DFT results

| formula | space group | system | functional | result |
|---|---|---|---|---|
| SnGe2Se3 | Cm | - | HSEsol | calculated smallest direct gap 0.406 eV |
| Hf₂Zr₃O₁₀ | R3̄m | +1% biaxial strain in the (0001) plane | DFT (PBEsol) | lattice constant a 3.605 Å; lattice constant c 43.20 Å; density 8.099 g/cm³; mean distance to the nearest neighbour 2.169 Å; shortest distance from O to its first shell of neighbours 2.150 Å; longest distance from O to its first shell of neighbours 2.203 Å |